{"compound": "AlGa3Ni4Y2", "space_group": "P-4m2", "method": "DFT (r2SCAN)", "mean Bader basin volume (Y) [Å³]": 15.2, "mean Bader basin volume (Ni) [Å³]": 17.7, "mean Bader basin volume (Ga) [Å³]": 16.7, "mean Bader basin volume (Al) [Å³]": 9.2}
{"compound": "Zn11Dy3", "space_group": "Immm", "method": "DFT (r2SCAN)", "mean Bader basin volume (Dy) [Å³]": 17.2, "mean Bader basin volume (Zn) [Å³]": 17.3}
{"compound": "NpCdCsTe3", "space_group": "Cmcm", "method": "r²SCAN+rVV10", "mean Bader basin volume (Cs) [Å³]": 39.7, "mean Bader basin volume (Cd) [Å³]": 22.6, "mean Bader basin volume (Np) [Å³]": 23.8, "mean Bader basin volume (Te) [Å³]": 47.8}
{"compound": "TaScNi2O6", "space_group": "R3", "method": "r²SCAN+U", "mean Bader basin volume (Ni) [Å³]": 9.0, "mean Bader basin volume (Sc) [Å³]": 8.4, "mean Bader basin volume (Ta) [Å³]": 9.0, "mean Bader basin volume (O) [Å³]": 12.2}
{"compound": "Mo2CaSrO8", "space_group": "I-4m2", "method": "DFT (r2SCAN)", "mean Bader basin volume (Sr) [Å³]": 15.9, "mean Bader basin volume (Ca) [Å³]": 12.3, "mean Bader basin volume (Mo) [Å³]": 11.0, "mean Bader basin volume (O) [Å³]": 17.5}
{"compound": "Hf5C4O", "space_group": "C2/m", "method": "DFT (r2SCAN)", "mean Bader basin volume (Hf) [Å³]": 11.3, "mean Bader basin volume (C) [Å³]": 13.9, "mean Bader basin volume (O) [Å³]": 11.8}
{"compound": "Rb4I3Br", "space_group": "Cmmm", "method": "r²SCAN+rVV10", "mean Bader basin volume (Rb) [Å³]": 30.6, "mean Bader basin volume (I) [Å³]": 63.4, "mean Bader basin volume (Br) [Å³]": 52.0}
{"compound": "NiZrHf", "space_group": "Cm", "method": "DFT (r2SCAN)", "mean Bader basin volume (Hf) [Å³]": 18.8, "mean Bader basin volume (Zr) [Å³]": 17.6, "mean Bader basin volume (Ni) [Å³]": 19.0}